{"formula": "BaAg2AlSn", "sg": "Imm2", "xc": "DFT (PBEsol)", "near-Fermi-level density of states (DOS, window half-width ≈ 0.2 eV) [states/eV per atom]": 0.502, "VRH shear modulus G [GPa]": 19.63, "VRH-averaged elastic modulus E [GPa]": 52.82, "isotropically averaged Drude plasma energy [eV]": 4.340, "mean ρ_0 × λ over crystal directions [10⁻¹⁶ Ω m²]": 20.05, "ν_H": 0.345}
{"formula": "MgSc2Se4", "sg": "R-3m", "xc": "r2SCAN+D3(BJ)", "remark": "doubtful", "m_e* [m_0]": 1.85}
{"formula": "La3Y3InGa2Ge3", "sg": "C2, monoclinic", "case": "(001)-plane biaxial strain: -3%", "xc": "hybrid DFT (HSE06)", "computed VBM–CBM gap [eV]": 0.00}
{"formula": "VRu5", "sg": "Cmmm, orthorhombic", "case": "with the lattice vectors of VNi5", "xc": "DFT (PBEsol)", "remark": "without LO-TO splitting", "top zone-centre optical mode [cm^-1]": 395}